{"compound": "regular As-As bond with added 2 F near the interface of Al2O3 on As-terminated GaAs(001)", "system": "at a depth of 1.0 Å in GaAs, measured from interface 1 between its upper As-terminated (001) face and Al2O3", "method": "r2SCAN", "remark": "one site in one model; the passivant doesn't stay bonded at the defect; the defect moves or rebonds away from this site; not checked against measurements", "−ΔE for the capture of 2 free F atoms, with q = -1 before and after capture [eV]": 9.94, "dissociation energy into 2 free F atoms, Fermi level at the VBM of GaAs [eV]": 10.78, "Eb relative to 2 isolated F atoms (Eb > 0 if bound), EF at midgap of GaAs [eV]": 11.64, "binding energy relative to 2 free F atoms (positive if bound), Fermi level at the CBM of GaAs [eV]": 12.49}